Compound, Symmetry, System, Theory, Remark, Result
MgO2Zn, #160, P = 0.5 GPa, GGA-PBEsol, without LO-TO splitting, highest-frequency Γ mode without LO–TO splitting 545 1/cm
BiScO3, R3c, -1.5% biaxial strain in the (0001) plane, HSE, -, "calculated direct gap E_g,dir 4.330 eV"
AlGaInO6Sc, #146, +1.5% axial strain in the [0001] direction, GGA-PBEsol, -, elastic strain energy 1.675 meV/atom; σ_uniaxial (tensile > 0) 3.666 GPa
GeO4Sn, #65, under biaxial strain of -2% in the (001) plane, GGA-PBE, without LO-TO splitting, highest-frequency Γ mode without LO–TO splitting 780 1/cm
zinc-blende AlP, -, -, rSCAN, -, average volume per atom 20.5 A^3/atom
Fe7Ni, #123, -, GGA-PBE, -, average volume per atom 11.6 A^3/atom
K2NiF4-type Ba2O4Ru, -, -2% axial strain in the [100] direction, GGA-PBE, -, calculated E_gap 0.00 eV
NiO6Zn5, #156, under biaxial strain of -2% in the (0001) plane, GGA-PBEsol, -, DOS within ~0.4 eV of E_F 0.177 states/eV per atom; spin polarization near the Fermi level -77.44 %; largest local magnetic moment (spin contribution) 1.526 μ_B; elastic strain energy 5.276 meV/atom; average of the two in-plane principal stresses (tension taken as positive) -3.556 GPa
Al2In, #164, -, GGA-PBEsol, -, density 4.774 g/cm3; average nearest-neighbor distance 2.882 Å; lattice constant a 3.034 Å; unit cell dimension c 14.73 Å; In-site bond length averaged over the 12 nearest neighbours 3.163 Å
TiNiSi4, R-3m, -, MACE-MPA-0 (machine-learned potential), -, average volume per atom 14.8 A^3/atom
Co3FeMnNi3, #99, -, PET-OMat-S (machine-learned potential), -, E_f -0.04 eV/atom
CO4Sn, #82, -, PBE+D3, doubtful: it includes the strain energy of another functional's geometry, E_f -1.18 eV/atom
orthorhombic BaO3Ti, -, under biaxial strain of +2.4% in the (100) plane, GGA-PBEsol, -, frequency of the lowest Γ-point optical mode (negative values denote imaginary frequencies) 151.4 1/cm
CSi3Sn6, #8, -, revPBE, -, DOS within ~0.2 eV of E_F 0.160 states/eV per atom
BrCl2CsGe, #123, -, r²SCAN, -, "calculated direct gap E_g,dir 0.498 eV"
BC2GaLi2, #187, -, DFT-LDA, -, DOS within ~0.2 eV of E_F 0.105 states/eV per atom